Ba3Sr3As2P4 (11-20) (P-62m), terminated by a half-occupied layer of Sr over 2 Ba, from the bulk band edges / r²SCAN+rVV10 / electron affinity χ 2.0 eV
Ca3Fe3N5 (P-1), (100) surface, ending in N over Ca, from the bulk band edges / HSE06 / electron affinity χ 1.4 eV
Sr2HfGeO6 (001) (P4/mmm), terminated by SrO over GeO2, from the bulk band edges / HSE06 / electron affinity χ 0.8 eV
K2SrNb6Cl18 (10-11) (R-3), terminated by Cl over Sr, from the bulk band edges / r2SCAN / electron affinity χ 4.0 eV